Computed values

[DFT-r2SCAN] MoCr8, (101) film, about 8 Å thick ({310} on the underlying cubic axes), with W for the outermost Cr: work function φ = 4.2 eV
[DFT-PBEsol] La₂Sr(101̄1) surface (P3̄m1, no. 164), thickness t = 18.6 Å: work function φ = 2.7 eV
[DFT-PBEsol] LaPTe(0 1 0) surface (Pnma, no. 62), thickness t = 10.1 Å: work function φ = 4.0 eV
[DFT-r2SCAN] Sc2ZnAl3 (P63/mmc), (10-10) surface, 13.8 Å film: work function φ = 3.6 eV
[DFT-r2SCAN] Au₂ScSi(0 0 1) surface (Cmcm, no. 63), thickness t = 13.9 Å: mean density of states in a window of roughly ±0.2 eV centred on E_F = 0.446 states/eV per atom
[DFT (LDA)] MoNTa (P4/nmm, no. 129): mean density of states in a window of roughly ±0.2 eV centred on E_F = 0.273 states/eV per atom
[DFT-r2SCAN] In4Ga3Sb7 (Cm), neutral Sb-on-Ga antisite (site 1 of 3), 42-atom cell, from the pure elements: formation enthalpy = 1.4 eV
[DFT (LDA)] GePtS (Pca2₁, no. 29) (remark: doubtful: it includes the strain energy of another functional's geometry): formation enthalpy = -0.7 eV per atom
[DFT-HSE06] AgAl₂LiSe₈Sn₂ (Imm2, no. 44): strong-absorption onset (α = 10 μm⁻¹) = 2.805 eV, optical reflectance for 589 nm light = 24.21 %, index of refraction n for 589 nm light = 2.881, extinction coefficient at 589 nm = 0.376, index of refraction n for 193 nm light = 2.292, extinction coefficient at 193 nm = 2.393
[MS0] LaPd8In2 (P-1), Au substituting for Pd (site 4 of 4), 1 in 24: mean density of states in a window of roughly ±0.4 eV centred on E_F = 0.434 states/eV per atom
[WC] magnesium silicide (Mg₂Si) (P4/nmm, no. 129): mean density of states in a window of roughly ±0.2 eV centred on E_F = 0.289 states/eV per atom
[DFT-r2SCAN] LaO₆ScSnSr (R3, no. 146): reciprocal of the direction-averaged inverse hole effective mass = 1.443 m₀